Calculated properties

formula, symmetry, method, absorptive part ε2 of the interband dielectric function averaged from 800 to 2500 nm
Nb4CAs2, "Pbam, orthorhombic", r2SCAN, 39